Computed values

- cubic MgZn₄Al (F4̄3m): DFT-r2SCAN shortest Zn–Zn distance 2.55 angstrom, NN Mg–Zn separation 2.99 angstrom, NN Zn–Al separation 2.99 angstrom